Calculated properties

| Formula | Symmetry | Case | Functional | Remark | Result |
|---|---|---|---|---|---|
| chalcopyrite BeSnAs$_2$ | I$\bar{4}$2d, tetragonal | As monovacancy (V$_{As}$) | r²SCAN with HSE06 band edges | - | emission linewidth at 300 K for hole capture by the -1 charge state 0.22 eV |
| monoclinic GaAl$_3$N$_4$ | Pm, monoclinic | neutral N monovacancy (V$_{N}$), 1b site (0.87, 0.5, 0.83), under N-rich conditions | DFT-r2SCAN | - | unrelaxed defect formation energy 5.48 eV; change in total magnetic moment 1 μ_B |
| tetragonal Sr$_3$Ga$_2$O$_6$ | I4/mmm, tetragonal | N incorporated on the O sublattice (N$_{O}$), 8g (0, 0.5, 0.08) | r²SCAN with HSE06 band edges | - | emission linewidth at 300 K for hole capture by the -1 charge state 0.59 eV |
| trigonal AlGeO$_3$ | P$\bar{3}$1m, trigonal | - | r²SCAN with HSE06 band edges | - | p-type doping limit above the VBM 2.01 eV; n-type doping limit (E$_{CBM}$ − E$_F$) 0.89 eV |
| Ca4P6O19 | P-1 | O vacancy, site 2i at 0.18 0.97 0.44 | r²SCAN with HSE06 band edges | further charges may be stable | charge-state transition level (2+/+) referenced to the VBM 2.11 eV; charge-state transition level (2+/+) under the CBM 5.33 eV; charge-state transition level (+/0) referenced to the VBM 2.67 eV; charge-state transition level (+/0) under the CBM 4.77 eV |
| monoclinic Sr$_2$ZnRuO$_6$ | C2/m, monoclinic | (001) slab, terminated by a half layer of Zn over O | DFT-r2SCAN | - | on-site magnetic moment μ of the outermost Ru atoms 0.91 μ_B |
| orthorhombic CdZnS$_2$ | Pmc2$_1$, orthorhombic | N incorporated on the S sublattice (N$_{S}$), 2b (0.5 0.35 0.85), allowed μ$_i$ giving the lowest defect E$_{form}$ | r²SCAN with HSE06 band edges | - | formation energy E$_f$ of the defect with charge +3 for a Fermi level at the top of the valence band 3.08 eV; formation energy E$_f$ of the defect with charge +2 for a Fermi level at the top of the valence band 2.93 eV; formation energy E$_f$ of the defect with charge 0 for a Fermi level at the top of the valence band 3.06 eV; formation energy E$_f$ of the defect with charge -1 for a Fermi level at the top of the valence band 3.77 eV |
| monoclinic SiSeS | C2/m, monoclinic | H interstitial (H$_{i}$) | DFT-HSE06 | - | charge-state transition level (+/-) referenced to the VBM 1.85 eV; charge-state transition level (+/-) under the CBM 1.29 eV |